With r²SCAN+rVV10, we obtain for the (101) surface of CaSnSe2 (I41/amd) a surface energy γ of 0.5 J/m^2. Calculations on the (1 0 1) facet of alpha-P<sub>4</sub>S<sub>3</sub> with r²SCAN+rVV10 yield a surface energy γ of 0.2 J/m^2. With r2SCAN, we obtain for the (21-37) facet of Ta<sub>2</sub>W<sub>4</sub>Mo (R-3m) a surface energy γ of 3.6 J/m^2. With r²SCAN+rVV10, we obtain for the (0 1 1) facet of NdGaTe<sub>2</sub> (Pmc2<sub>1</sub>) (remark: perhaps lowered by a distortion) a surface energy γ of 0.6 J/m^2. Calculations on the (0 1 0) facet of Ca<sub>2</sub>TaMoO<sub>6</sub> (P2<sub>1</sub>/m) with r2SCAN yield a surface energy γ of 1.4 J/m^2. Calculations on the (301) surface of Th2MgGa2 (P4/mbm) with r2SCAN yield a surface energy γ of 1.4 J/m^2. With r2SCAN, we obtain for the (110) surface of LiNiSbO4 (Imma) a surface energy γ of 1.1 J/m^2. With r²SCAN+rVV10, we obtain for the (0 1 0) facet of SO<sub>2</sub> (Aea2) a surface energy γ of 0.2 J/m^2. Calculations on the (10-11) facet of CaCu<sub>3</sub>MnRu<sub>3</sub>O<sub>12</sub> (R-3) with r2SCAN yield a surface energy γ of 1.5 J/m^2. With r2SCAN, we obtain for the (1 1 2) facet of La<sub>2</sub>Ir<sub>4</sub>ZnGe<sub>3</sub> (P-4m2) a surface energy γ of 1.3 J/m^2. Calculations on the (2 1 1) facet of ordered Ge<sub>0.125</sub>Si<sub>0.875</sub> (P-43m) with r2SCAN yield a surface energy γ of 1.5 J/m^2. Calculations on the (2 0 1) facet of Sr<sub>8</sub>Ga<sub>7</sub> (P2<sub>1</sub>3) with r2SCAN yield a surface energy γ of 0.7 J/m^2. Calculations on the (0 0 1) facet of Zr<sub>4</sub>TaN<sub>4</sub> (I4/m) with r²SCAN+rVV10 yield a surface energy γ of 2.0 J/m^2. Calculations on the (1 -1 1) facet of Ba<sub>8</sub>Sr<sub>7</sub>Bi<sub>8</sub>MgIn<sub>8</sub>O<sub>48</sub> (P1) with r2SCAN (remark: may be polar) yield a surface energy γ of 1.1 J/m^2. With r2SCAN, we obtain for the (1 1 1) facet of ScHfOs<sub>2</sub> (Fm-3m) a surface energy γ of 2.8 J/m^2. With r2SCAN, we obtain for the (1 0 -1) facet of CaAl<sub>2</sub>O<sub>4</sub> (P2<sub>1</sub>) a surface energy γ of 1.2 J/m^2. With r2SCAN, we obtain for the (1 0 0) facet of Ni<sub>7</sub>Ge<sub>4</sub> (Imm2) (without spin polarization) a surface energy γ of 1.5 J/m^2. With r2SCAN, we obtain for the (201) surface of Pd6CuGa2 (P42/mnm) a surface energy γ of 1.5 J/m^2. Calculations on the (1 1 2) facet of FePd<sub>7</sub> (I4/mmm) with r2SCAN yield a surface energy γ of 1.8 J/m^2. With r2SCAN, we obtain for the (0 0 1) facet of MoPt2-type VPt<sub>2</sub> (Immm) a surface energy γ of 2.2 J/m^2. Calculations on the (1 1 0) facet of Ag<sub>8</sub>BiCd<sub>16</sub>Ga<sub>7</sub>S<sub>32</sub> (Cm) with r2SCAN yield a surface energy γ of 0.3 J/m^2. Calculations on the (0 1 -1) facet of Y<sub>7</sub>GaCr<sub>8</sub>Te<sub>8</sub>O<sub>48</sub> (P-1) with r²SCAN+U (remark: may be polar) yield a surface energy γ of 1.3 J/m^2. Calculations on the (2 1 0) facet of MgIn<sub>2</sub>GeN<sub>4</sub> (Pc) with r²SCAN+rVV10 yield a surface energy γ of 1.8 J/m^2. With r2SCAN, we obtain for the (100) surface of Cu16Cd7ZnSi8S32 (Cm) a surface energy γ of 0.2 J/m^2. Calculations on the (0 0 1) facet of Sc<sub>5</sub>Ga<sub>2</sub>Sb (I4/mcm) with r²SCAN+rVV10 yield a surface energy γ of 1.2 J/m^2. With r2SCAN, we obtain for the (10-12) surface of NiAs-type ScTe (P63/mmc) a surface energy γ of 0.7 J/m^2. With r2SCAN, we obtain for the (1 0 -1) facet of Fe<sub>3</sub>ZnSb<sub>8</sub> (P2/m) a surface energy γ of 0.7 J/m^2. With r2SCAN, we obtain for the (02-21) facet of Ba<sub>3</sub>O (R-3) (remark: perhaps lowered by a distortion) a surface energy γ of 0.1 J/m^2. Calculations on the (1 0 0) facet of Zr<sub>3</sub>Ge (P4<sub>2</sub>/n) with r²SCAN+rVV10 yield a surface energy γ of 2.1 J/m^2. With r2SCAN, we obtain for the (10-10) surface of La7Ti8MoSb8O48 (P312) (remark: may be polar) a surface energy γ of 1.1 J/m^2. With r²SCAN+U, we obtain for the (10-13) facet of CrThSbO<sub>6</sub> (P-31c) a surface energy γ of 1.5 J/m^2. Calculations on the (0 0 1) facet of Hf<sub>3</sub>C<sub>2</sub>O (C2/m) with r2SCAN yield a surface energy γ of 2.0 J/m^2.